Simulation summary

Q: What does HSE06 ΔSCF on r2SCAN+rVV10 geometries give for an N atom (in C4H13N2OSn; bonded to 2 C and Sn, and to Zn of the surface) of the adsorbed product of the step O-Sn(NMe2)3* + H2O → O-Sn(NMe2)2(OH)* + HNMe2 (earlier: Sn(NMe2)4 binds at O-H and loses NMe2 as HNMe2) on hydroxyl-terminated wurtzite ZnO(0001) with bridging OH at a surface density of 5.6 nm⁻² (coverage 0.92 per nm²) (remark: not checked against measurements; the slab has an unscreened polarization field; the product may have lower forms)?
A: The N 1s core-level shift relative to N bonded to 2 C and Sn in gas-phase Sn(NMe2)4 is -2.01 eV.

Task: estimate the PBEsol ΔSCF on r2SCAN+rVV10 geometries result for an N atom (in C3HCoNO4; bonded to H, O and Co, and to Si of the surface) of reacted Co(CO)3(NO) (turned into C3HCoNO4 (with H from the slab, on Si)) on OH- and H-passivated Si(100)-2×1 (one of each per dimer, OH lining one side of the row and H the other) (coverage 0.85 per nm²) (remark: not checked against measurements; the surface is metastable, as it has a lower form; other products may be lower; less sure, as electrons probably drifted into a level that the hole pulls down).
Answer: change in nitrogen 1s binding energy from that of nitrogen bonded to oxygen and cobalt in Co(CO)3(NO) vapor -3.94 eV